crystal	space group	theory	result
C6H6Cl2FeN2S2	C2/c	r2SCAN+rVV10	net magnetic moment μ 0.00 Bohr magnetons per atom
monoclinic Ba1 O8 P2 V1	#12	r2SCAN+U	net magnetic moment μ 0.00 Bohr magnetons per atom
Sr2CoCuSn4	Amm2	r²SCAN	total DOS at the Fermi energy calculated with SOC 0.40 per eV per atom
tetragonal Ge4 La2 Pd3 Sn1	#115	r²SCAN	theoretical E_gap 0.00 eV